Computed values

Compound	Case	Theory	Remark	Result
amorphous Ga-Zn oxide (Ga:Zn = 1:5)	O atom (neighbours Zn at 2.00 Å (which has 4 O), Zn at 2.01 Å (4 O), Zn at 2.03 Å (4 O), Zn at 2.07 Å (4 O)), defect-free, quenched sample 1, 1 eV broadening, energy scale calibrated to ZnO's measured peak	r²SCAN with a full core hole	such values missed their lab check; a learned potential made the glass	photon energy at which the O K-edge absorption cross section first reaches 0.25 Mb 531.63 eV; O K-edge XAS centroid (528–548 eV) 538.48 eV; photon energy of the 1st of 2 absorption maxima at the oxygen K edge 534.2 eV; E_peak (O K-edge XAS, 2nd of 2 peaks) 537.4 eV
amorphous In-Zn oxide (In:Zn = 1:3)	O atom (neighbours Zn at 1.87 Å (which has 3 O), Zn at 2.02 Å (4 O), Zn at 2.08 Å (4 O), In at 2.26 Å (5 O); 1.49 Å from the defect) at an O vacancy (charge +2; the missing O was bonded to 1 In and 3 Zn; nearest metals Zn at 2.1 Å, Zn at 2.1 Å, In at 2.5 Å, Zn at 2.8 Å and In at 3.3 Å), 1 eV broadening, energy scale calibrated to ZnO's measured peak	r²SCAN with half a core hole	such values missed their lab check; a learned potential made the glass	photon energy at which the O K-edge absorption cross section first reaches 0.25 Mb 531.89 eV; O K-edge XAS centroid (528–548 eV) 538.58 eV; photon energy of the 1st of 4 absorption maxima at the oxygen K edge 534.2 eV; E_peak (O K-edge XAS, 2nd of 4 peaks) 536.0 eV; position of the 3rd of 4 oxygen K-edge X-ray absorption peaks 540.3 eV; O K-edge XAS peak position (4th of 4 peaks) 543.9 eV